crystal & system & method & remark & result \\
\hline
amorphous In-Ga-Zn-O (In:Ga:Zn = 5:1:6) & Zn atom (bonded to 4 O; 3.80 Å from the defect) at interstitial H (charge -1; as a hydroxyl; nearest metals Zn at 2.3 Å, Zn at 2.4 Å, Zn at 2.5 Å, In at 2.9 Å and Zn at 2.9 Å) & HSE06 on r²SCAN geometries & such values missed their lab check; a learned potential made the glass; it may ionize in a larger cell; metals trap two of the electrons, and in HSE06 such forms are almost never as stable as charge +1; includes a lasting rearrangement of the glass & ⁶⁷Zn quadrupole coupling constant (C_Q) 15.5 MHz \\
bixbyite yttrium(III) oxide & Zr-for-Y substitution next to an O-site vacancy, charge 0, spin 1/2, on the Y site with 6 O at a mean 2.28 Å, about C1 symmetry, nucleus: Zr with 5 O at 2.08 to 2.32 Å, part of the defect and with the most spin & DD-PBE0 on HSE06 geometries & the isotropic part lacks core polarization & ⁹¹Zr dipolar hyperfine term T (A∥ = a$_{iso}$ + 2T) -7.05 MHz \\